magnesium calcium iodide (Mg2CaI6) (C2/m)
functional: r²SCAN+D3(BJ)
volume per atom: 36.6 Å^3/atom

IrRhCdPb (F-43m)
functional: LDA+SOC
volume per atom: 16.6 Å^3/atom